First-principles data

Within r2SCAN, monoclinic AlTaO3 in C2/m, monoclinic is found to have a density of 4.98 g/cm³, an energy above competing phases of 654 meV/atom and a cohesive energy of 6.34 eV/atom.

Within r2SCAN, orthorhombic Fe3Pd5 in Cmmm, orthorhombic is found to have a density of 10.32 g/cm³, an energy above competing phases of 19 meV/atom, a cohesive energy of 4.45 eV/atom and a states at Fermi level of 0.61 per eV per atom.

příbramite (CuSbSe2) was studied in r2SCAN+rVV10, where its density equals 6.06 g/cm³, its energy above competing phases equals -8 meV/atom and its cohesive energy equals 3.33 eV/atom.

Within r2SCAN, orthorhombic TiMoN2 in Pmmn, orthorhombic is found to have a density of 7.39 g/cm³, an energy above competing phases of 51 meV/atom, a cohesive energy of 6.17 eV/atom and a states at Fermi level of 0.17 per eV per atom.

monoclinic PbBi2TeSe3 in P21/m, monoclinic was studied in r2SCAN+rVV10, where its density equals 7.29 g/cm³, its energy above competing phases equals 85 meV/atom and its cohesive energy equals 3.07 eV/atom.

orthorhombic LaIn5 in Immm, orthorhombic was studied in r2SCAN, where its density equals 7.38 g/cm³, its energy above competing phases equals 18 meV/atom, its cohesive energy equals 3.04 eV/atom and its states at Fermi level equals 0.44 per eV per atom.

Within r2SCAN, ScHf3N4 in Pm-3m is found to have a density of 11.49 g/cm³, an energy above competing phases of 7 meV/atom, a cohesive energy of 7.29 eV/atom and a states at Fermi level of 0.26 per eV per atom.

Sc2PtSi3 in Fmmm was studied in r2SCAN, where its density equals 5.89 g/cm³, its energy above competing phases equals 21 meV/atom, its cohesive energy equals 5.54 eV/atom and its states at Fermi level equals 0.47 per eV per atom.

Within r2SCAN, tetragonal Zr2Cu2Ga3 in I4/mmm, tetragonal is found to have a density of 7.58 g/cm³, an energy above competing phases of 290 meV/atom, a cohesive energy of 4.18 eV/atom and a states at Fermi level of 0.50 per eV per atom.

cubic MnFeCo2 in Fm-3m, cubic was studied in r2SCAN, where its density equals 8.27 g/cm³, its energy above competing phases equals 19 meV/atom, its cohesive energy equals 4.52 eV/atom and its states at Fermi level equals 0.38 per eV per atom.

Within r2SCAN+rVV10, monoclinic BaAl4Se7 in Pc, monoclinic is found to have a density of 4.22 g/cm³, an energy above competing phases of 13 meV/atom and a cohesive energy of 4.29 eV/atom.

Within r2SCAN, hexagonal V2AlSe in P63/mmc, hexagonal (non-spin-polarized) is found to have a density of 5.76 g/cm³, a cohesive energy of 4.00 eV/atom and a states at Fermi level of 1.007 per eV per atom.